Simulation summary

PBEsol run on Fe₂CoPt₆Ni₃ in C2/m, No. 12 finished: formation enthalpy = -0.14 eV atom⁻¹
PBEsol run on Cs₂TlInTe₂ in Pm, No. 6, 1:1 superlattice finished: compression modulus = 15 GPa
PBEsol run on Hf₂ZrN₂ in R3̄m, No. 166 finished: DOS within ~0.2 eV of E_F = 0.399 states/eV per atom, shear modulus (VRH average) = 132.7 GPa, aggregate Young's modulus Y (VRH) = 330.0 GPa, C11 = 408.5 GPa, C12 = 94.41 GPa, C13 = 133.6 GPa
HSE06 run on NbMoPd in P4/nmm, -1% biaxial strain in the (001) plane finished: cell volume per atom = 15.9 Å³/atom